Calculated properties

Calculations on NH₂CH₂CH₂N(ads) on NiAl(110) with Al/Ni termination with rev-vdW-DF2 yield an adsorbate net charge from Bader charge analysis of -1.32 e, a ΔWF on adsorption, 0.94 nm² per adsorbate of -1.25 eV and a wavenumber of the stiffest harmonic adsorbate mode of 3363 cm⁻¹.

Calculations on tricarbonyl(2,3-dimethylbutadiene)ruthenium adsorbed on bare Mo(110) (coverage 0.89 × 10¹⁴ cm⁻², molecular state) with r2SCAN+rVV10 (remark: at best metastable, as a reacted form is lower in r2SCAN+rVV10) yield a Q_Bader(adsorbate), net of -3.00 e and a work function shift upon adsorption of -0.76 eV.

With rev-vdW-DF2, we obtain for Rh(C2H4)2Cp adsorbed on Rh(111) precovered with 10.2 O per nm² (1.57 nm² surface supercell) an adsorbate net charge from Bader charge analysis of 0.88 e, an adsorbate-induced work function change of -2.07 eV and a wavenumber of the stiffest harmonic adsorbate mode of 3159 cm⁻¹.

With r2SCAN+rVV10, we obtain for MeSH adsorbed on bare Cu2O(111) (coverage 0.81 per nm², intact) a Q_Bader(adsorbate), net of 0.16 e and an E_vac(after adsorption) − E_vac(before adsorption) of -0.67 eV.

With r2SCAN+rVV10, we obtain for amorphous Al₂O₃ with 7.2 F per nm², with adsorbed SiH₃(NiPr₂) (coverage 0.90 × 10¹⁴ cm⁻², molecular state) (remark: one small patch, and a learned potential made the glass; the surface is metastable, as it has a lower form; a bond of the surface opens) a Q_Bader(adsorbate), net of 0.07 e and an E_vac(after adsorption) − E_vac(before adsorption) of -1.49 eV.

With rev-vdW-DF2, we obtain for Ta(N(CH3)2)4(NH) adsorbed on N-terminated ε-TaN(10-11) (remark: some starts fell apart, so it may be short-lived) an adsorbate net charge from Bader charge analysis of -0.73 e, a ΔWF on adsorption, 1.96 nm² per adsorbate of -0.90 eV and a wavenumber of the stiffest harmonic adsorbate mode of 3321 cm⁻¹.

With r2SCAN+rVV10, we obtain for BuNH2 adsorbed on α-cristobalite SiO2(101) with 4.9 single silanols per nm² (coverage 0.61 × 10¹⁴ cm⁻², molecular state) a Q_Bader(adsorbate), net of 0.12 e and an E_vac(after adsorption) − E_vac(before adsorption) of -0.40 eV.

Calculations on SiHCl₃ on a free-standing graphene monolayer (coverage 0.77 × 10¹⁴ cm⁻², molecular state) with r2SCAN+rVV10 yield a Q_Bader(adsorbate), net of 0.00 e and a work function shift upon adsorption of -0.19 eV.

With rev-vdW-DF2, we obtain for adsorbed CH₂CHC on Ni–Si-terminated NiSi(010) (lattice constants ordered b < a < c) an adsorbate net charge from Bader charge analysis of -1.94 e, a ΔWF on adsorption, 1.16 nm² per adsorbate of -0.34 eV and a wavenumber of the stiffest harmonic adsorbate mode of 3003 cm⁻¹.

With rev-vdW-DF2, we obtain for CHCHCHCHCC adsorbed on Mo/N-terminated β-Mo2N(001) an adsorbate net charge from Bader charge analysis of -1.89 e, a ΔWF on adsorption, 1.08 nm² per adsorbate of -0.05 eV and a wavenumber of the stiffest harmonic adsorbate mode of 3029 cm⁻¹.

Calculations on B2H6 adsorbed on TiN(111), with a full layer of NH in the places of the next N (coverage 1.08 per nm², intact) with r2SCAN+rVV10 (remark: an idealized termination) yield a Q_Bader(adsorbate), net of -0.03 e and a work function shift upon adsorption of 0.14 eV.

Calculations on EtOH adsorbed on Ge(100)-(2×1), with one H on each dimer atom (coverage 0.78 × 10¹⁴ cm⁻², molecular state) with r2SCAN+rVV10 yield a Q_Bader(adsorbate), net of -0.02 e and an E_vac(after adsorption) − E_vac(before adsorption) of -0.33 eV.

With r2SCAN+rVV10, we obtain for HfCp2Me2 adsorbed on Ru(0001), with a full layer of H in fcc hollows (coverage 0.99 per nm², intact) a Q_Bader(adsorbate), net of -0.02 e and a work function shift upon adsorption of -0.03 eV.

Calculations on CH₂CC/Ni(111) with rev-vdW-DF2 yield an adsorbate net charge from Bader charge analysis of -0.65 e, a ΔWF on adsorption, 0.85 nm² per adsorbate of -0.36 eV and a wavenumber of the stiffest harmonic adsorbate mode of 3071 cm⁻¹.

Calculations on trifluoroacetylacetone (enol) adsorbed on bare Ir(111) (coverage 0.98 × 10¹⁴ cm⁻², molecular state) with r2SCAN+rVV10 yield a Q_Bader(adsorbate), net of -0.42 e and a work function shift upon adsorption of -0.31 eV.

With r2SCAN+rVV10, we obtain for (2,4-dimethylpentadienyl)(ethylcyclopentadienyl)ruthenium adsorbed on bare α-MoO3(010) (coverage 0.77 × 10¹⁴ cm⁻², molecular state) (remark: electrons probably enter the slab's conduction band, so it's sensitive to the cell and method) a Q_Bader(adsorbate), net of 1.67 e and an E_vac(after adsorption) − E_vac(before adsorption) of -3.86 eV.